Computed values

ScVGe [P4/nmm, tetragonal] by PBEsol (remark: the magnetic order is undecided) → largest atomic moment 0.11 μB, magnetisation 0.07 T, size of the spin polarisation at Fermi level 3 %, lead of parallel spins over the best other order 1 meV per magnetic atom
sodium hexachloroniobate (NaNbCl₆) [P312, trigonal] by HSE06 → calculated band gap 3.36 eV
Rb₂MgNiBr₆ [P-3m1, trigonal] by r2SCAN+rVV10 → formation energy -1.52 eV/atom
Li₆SiS₄I₂ [P2₁, monoclinic] by r²SCAN → formation energy -1.31 eV/atom